{"formula": "cubic intermetallic ScMg3", "sg": "I-43m", "xc": "r2SCAN", "ρ_calc [g cm⁻³]": 2.11, "decomposition energy (negative if stable) [meV atom⁻¹]": 47, "cohesive energy [eV atom⁻¹]": 2.28, "DOS(E_F) [per eV per atom]": 0.64}
{"formula": "GaAs:C with 40% AlAs ([C] = 10^15.5 cm⁻³, T_growth = 550 °C, anion share 0.42)", "xc": "VASP (PBEsol with hybrid band edges)", "common logarithm of the number of holes per cubic centimeter": 15.50, "acceptor ionization energy [eV]": 0.0386, "solute supersaturation Δμ [eV]": 0.571}
{"formula": "tetragonal LaTlOF2", "sg": "P4/nmm", "case": "(001)-oriented surface", "xc": "band alignment in G0W0 (on r2SCAN's bands)", "G0W0 ionization potential of the most stable surface [eV]": 5.92, "depth of the G0W0 quasiparticle conduction band edge below the vacuum level [eV]": 1.75}
{"formula": "hexagonal tantalum tungsten silicide TaWSi4", "sg": "P6_222", "case": "compare: mixture", "xc": "LDA", "volume V calculated within the local density approximation (LDA) [Å³ per atom]": 13.55, "LDA formation energy [eV atom⁻¹]": -0.471}